According to MACE-MPA-0 (machine-learned potential), Co$_4$NbTa (space group R-3m) ((0001) biaxial strain, ε = +3%) has a V/N of 13.2 A^3/atom.
At the GGA-PBE level, CoFe (space group P-6m2) ([0001], [11-20] shear strain component = +2.25%) (remark: not the ground state) shows a magnetization M of 2.04 μB/atom. As measured, unstrained CoFe (Pm-3m) has a saturation moment per atom of 2.4 μB (nearly complete atomic order).
At the PW91 level, ilmenite-type MnNiO3 (space group R-3) (+4.5% uniaxial strain along [1-100], other dimensions held) (remark: not the ground state; doubtful) shows an electron effective mass of 2.33 mₑ.
According to GGA-PBEsol, OSZr (space group P2$_1$3) has an ε(0) of 17.5.
At the GGA-PBE level, FeNiB (space group Amm2) (+1% uniaxial strain along [001]) shows a longest Fe bond length in the first coordination shell of 2.705 angstrom and an avg. transverse strain ε$_T$ of -0.286 %.
At the LDA level, Cd2ZnS2Se (space group P3m1) (+2.25% biaxial strain in the (0001) plane) shows an electron effective mass of 0.09 mₑ.
At the GGA-PBE level, As$_2$W (space group C2/m) ((010) biaxial strain, ε = -0.8%) shows a longest As bond length in the first coordination shell of 2.977 angstrom and a (010) out-of-plane strain of 0.628 %.
According to PBE+U, IrNiO$_6$Sr$_2$ (space group I4/m) has a formation energy from the elements of -2.10 eV atom⁻¹.